Formula  Symmetry  Case  Theory  Remark  Result  experiment
In2Ga2PAs2Sb  Pmm2, orthorhombic  ε_[001] = -0.8%, uniaxial  GGA-PBEsol  -  unit-cell edge length a 4.200 angstrom; lattice constant b 8.416 angstrom; c-axis length 5.891 angstrom; calculated density 5.357 g cm⁻³; mean nearest-neighbor separation 2.502 angstrom; shortest As–neighbor distance in the first coordination shell 2.490 angstrom  -
ordered MoS0.5Se1.5  P-3m1, trigonal  P-3m1 configuration, 5% heteroatomic pairs  r2SCAN+D3(BJ)-ATM  -  formation energy per atom -0.8 eV per atom  -
ordered Sn0.25Ge0.75O2  C2, monoclinic  cell parameters taken from SnSi3O8  PBE0@PBE  -  calculated electronic band gap 5.4 eV  -
IrNiSi  F-43m, cubic  cell parameters taken from CoNiSi  DFT-LDA  -  mean nearest-neighbor separation 2.267 angstrom; average Ir-site bond length (4 nearest neighbors) 2.267 angstrom  -
InScS3  P63/mmc  -  DFT-LDA  -  calculated density 3.842 g cm⁻³; mean nearest-neighbor separation 2.502 angstrom; unit-cell edge length a 4.076 angstrom; c-axis length 15.38 angstrom; mean distance between the S site and its first-shell neighbors 2.570 angstrom  -
Cd3MgCu2O6  P31m, trigonal  -  r²SCAN  -  calculated density 5.846 g cm⁻³; mean nearest-neighbor separation 2.001 angstrom; unit-cell edge length a 5.920 angstrom; c-axis length 5.471 angstrom; average Cu-site bond length (4 nearest neighbors) 2.001 angstrom  -
ordered Cd0.5Zn0.5S  P3m1, trigonal  -  r2SCAN+rVV10  without LO-TO splitting  highest phonon wavenumber at q = 0 (without LO–TO splitting) 332 1/cm  -
GeAs2CS5  P3m1, trigonal  -  r2SCAN+rVV10  -  DOS near EF (about ±0.2 eV) 0.442 states/eV per atom  -
zinc-blende GaN  F-43m, cubic  -  GGA-PBE  -  calculated electronic band gap 1.6 eV  band gap 3.3 eV (cubic)
CaH2GeO4  I-42d  at 6 GPa  r²SCAN  -  unit-cell edge length a 6.983 angstrom; c-axis length 6.356 angstrom; calculated density 3.830 g cm⁻³; mean nearest-neighbor separation 1.415 angstrom; volumetric change -5.209 %  -
Fe6PtAu  P4/mmm  -  AM05  -  net magnetic moment μ 2.0 μB per atom  -
CuF  I4/mmm, tetragonal  -  r²SCAN  -  formation energy per atom -1.0 eV per atom  -
PdNiSn2  P21/m  -  GGA-PBE  -  calculated density 8.950 g cm⁻³; mean nearest-neighbor separation 2.607 angstrom; unit-cell edge length a 5.984 angstrom; lattice constant b 3.915 angstrom; c-axis length 6.375 angstrom; lattice angle β of the conventional cell 90.19 °  -
YIn3N4  Pm-3m, cubic  -  SevenNet-0 (machine-learned potential)  -  volume 14 Å³ per atom  -
ordered IrGe0.5Si0.5  Pmn21, orthorhombic  -  PET-OMat-S (machine-learned potential)  -  G_Hill 76.84 GPa; Hill-averaged Young's modulus 203.2 GPa  -
MgSnO2  P21/m, monoclinic  -  vdW-DF-cx  -  formation energy per atom -1.9 eV per atom  -